Q: What does HSE06 give for vacant O site near the boundary between non-crystalline SiO2 and non-crystalline InGaZnO4 (5.4 Å into the amorphous InGaZnO4 from interface 1, at a site bonded to 2 Ga + 1 In + 1 Zn) (remark: one site in one model; one charge is only metastable; the glass itself may hold the carrier; not converged with the cell's size; a lower structure may be missing; this method missed its lab check)?
A: The transition level above valence band of amorphous InGaZnO4 (+2/0) is 3.17 eV, the transition level below conduction band of amorphous InGaZnO4 (+2/0) is -0.54 eV, the transition level above valence band of amorphous SiO2 (+2/0) is 3.53 eV and the transition level below conduction band of amorphous SiO2 (+2/0) is 3.94 eV.